At the r2SCAN+rVV10+SOC level, Va_Ge^{×} (5-fold site) in La2Au4AgGe3 (#115) (30-atom supercell, referenced to the pure elements) (remark: doubtful: it includes the strain energy of another functional's geometry) shows an E_f of 1.0 eV.

At the r2SCAN meta-GGA level, Al7P4Sb3 (R3) shows an elastic constant C44 of 37.78 GPa, a VRH Poisson's ratio of 0.257, a Vickers hardness (empirical model) of 6.408 GPa, an aggregate compressional wave velocity V_P of 6.212 km/s, a polycrystalline transverse sound velocity of 3.553 km/s and an elastic-constant Debye temperature T_D of 407.9 K.